H-terminated Si(100)-(2×1), one H per dimer atom, etch step (*Si)2(*SiH)SiH + CF2(g) → (*Si)(*SiH)SiH-CF2-*Si (CF2 inserting into the Si-Si back bond), 1.18 nm² cell by rev-vdW-DF2//r2SCAN+rVV10 (remark: not checked against measurements) -> adsorption energy before reaction (negative if bound) -0.16 eV, reaction energy (from the separated reactants to the product) -1.67 eV
α-quartz SiO2(0001) with 9.7 geminal silanols per nm², etch step (*O)2SiF2 + H2O(g) → (*O)SiF2(OH) + *OH (H2O breaking the Si-O back bond), 1.44 nm² cell by ωB97M-V//r2SCAN+rVV10 (remark: not checked against measurements) -> adsorption energy before reaction (negative if bound) -0.68 eV, reaction energy (from the separated reactants to the product) -0.31 eV